Computed values

Task: estimate the HSE result for a tungsten dopant on a scandium site in ScZrTe (P4/nmm) (1/8 substitution).
Answer: substitution energy 3.89 eV

Task: estimate the vdW-DF-C09 result for a sulfur dopant on a fluorine site in RbCl2F (Cm) (1/9 substitution) (remark: doubtful: it includes the strain energy of another functional's geometry).
Answer: substitution energy 3.43 eV

Task: estimate the r²SCAN result for a hafnium dopant on a molybdenum site in 2H-molybdenum(IV) selenide (P6_3/mmc) (1/8 substitution) (remark: doubtful: it includes the strain energy of another functional's geometry).
Answer: substitution energy -0.57 eV

Q: What does r²SCAN-L give for a fluorine dopant on a carbon site (site 1 of 3) in Ti3MoC3N (R3m) (1/12 substitution) (remark: doubtful: it includes the strain energy of another functional's geometry)?
A: The substitution energy is -2.46 eV.

Q: What does rVV10 give for a lutetium dopant on a platinum site in sudovikovite (platinum(IV) selenide) (1/9 substitution)?
A: The substitution energy is -2.07 eV.

Q: What does HSE give for a manganese dopant on an iridium site (next to 6 Gd and 3 In) in GdIrIn (P31m) (1/9 substitution) (remark: doubtful: it includes the strain energy of another functional's geometry)?
A: The substitution energy is 1.97 eV.

Task: estimate the r²SCAN+rVV10 result for a lead dopant on an indium site in Sc3Pd2In3 (P-62m) (1/9 substitution) (remark: doubtful: it includes the strain energy of another functional's geometry).
Answer: substitution energy 0.23 eV

Q: What does HSE give for a nitrogen dopant on an oxygen site (next to 1 Be) in K2BeO2 (P2_1/c) (1/16 substitution) (remark: doubtful: it includes the strain energy of another functional's geometry)?
A: The substitution energy is 5.18 eV.